First-principles data

Formula & Space group & experiment & Method & Result \\
\hline
Ba2HgGe & Fm-3m & - & r²SCAN+rVV10 & formation enthalpy -0.66 eV atom⁻¹ \\
Mg$_{2}$In$_{2}$Pb & I4/mmm, tetragonal & - & r2SCAN & average volume per atom 24.7 Å³/atom \\
TaGeSi & P3$_{2}$12, trigonal & TaGeSi (phase not stated): band gap = 0 eV (metallic, no gap) & r2SCAN & calculated energy gap 0.00 eV \\
Li$_{2}$B$_{2}$Se$_{5}$ & C2/c, monoclinic & - & r2SCAN & calculated energy gap 1.96 eV \\